Simulation summary

An O atom (bonded to 3 In and 1 Ga; 3.86 Å from the defect) at interstitial H (charge +1; as a hydroxyl; nearest metals Zn at 2.5 Å, Zn at 2.5 Å, In at 2.8 Å, In at 2.8 Å and Ga at 2.9 Å) in low-density amorphous structure of InGaZnO4 at 5.24 grams per cubic centimetre was studied in LAK on r2SCAN geometries (remark: such values missed their lab check; a learned potential made the glass; includes a lasting rearrangement of the glass), where its ¹⁷O C_Q equals 2.50 MHz.